DFT results

| crystal | space group | functional | result |
|---|---|---|---|
| Ba5PN5 | C2/m, monoclinic | r2SCAN | states at the Fermi level per eV per atom of its element (Ba 5d) 0.082; states at the Fermi level per eV per atom of its element (P 3p) 0.002; states at the Fermi level per eV per atom of its element (N 2p) 0.30 |
| NbW6Mo | Cmmm, orthorhombic | r2SCAN | states at the Fermi level per eV per atom of its element (Nb 4d) 0.32; states at the Fermi level per eV per atom of its element (W 5d) 0.32; states at the Fermi level per eV per atom of its element (Mo 4d) 0.32 |